First-principles data

[r2SCAN+SOC] Nb2RuIr9 [P4/mmm, #123], neutral vacancy on the ruthenium sublattice, 48-atom supercell: density of electronic states g(E) within roughly 0.4 eV on either side of the Fermi level = 0.664 states/eV per atom
[GGA-PBEsol] Cs4K3RbHg4Te4 [P222]: average volume per atom = 39 Å³/atom
[BEEF-vdW] Mg4IrRhSn2 [P-6m2, #187], neutral vacancy on the tin sublattice (next to 3 Rh), 32-atom supercell: density of electronic states g(E) within roughly 0.4 eV on either side of the Fermi level = 0.439 states/eV per atom
[HSE] Mg3Zn2Sn [P4/mmm], (110) surface, 4.7 Å film (remark: doubtful): density of electronic states g(E) within roughly 0.2 eV on either side of the Fermi level = 0.248 states/eV per atom
[r²SCAN] ordered Mg0.2Cd0.8Se (100) [I-4, #82], 9.6 Å thick film: VBM depth below vacuum = 5.8 eV
[r²SCAN] Al2SbBi (110) [I-42d, #122], 8.8 Å thick film: theoretical minimum direct band gap = 1.411 eV
[DFT-LDA] antimony phosphide (SbP) [P-1, #2], neutral phosphorus self-interstitial, Sb-rich limit, 36-atom supercell: E_f = 0.9 eV
[GGA-PBEsol] YZrZn2 [Fm-3m]: minimum optical phonon frequency ω_min at the Γ point (imaginary modes negative) = 127.2 cm⁻¹
[GGA-PBEsol] MgAuZn2 [I-4m2, #119]: average volume per atom = 16 Å³/atom
[OFR2] Rb2NbCl6 [Fm-3m, #225], tantalum dopant on a niobium site, 1 out of 4 (remark: doubtful: it includes the strain energy of another functional's geometry): substitution energy E_sub = 0.0 eV
[r²SCAN] Y8GeP3Te4 [R-3m, #166], neutral yttrium self-interstitial, 32-atom cell, chemical potentials of the pure elements: E_f = 4.5 eV
[r²SCAN] ordered In0.25Ga0.75P0.25As0.75 [Pmm2, #25], neutral arsenic-on-indium antisite defect, 32-atom supercell: mean radial displacement of the defect's first coordination shell (positive outward) = 0.000 angstrom, max. displacement of host atoms = 0.037 angstrom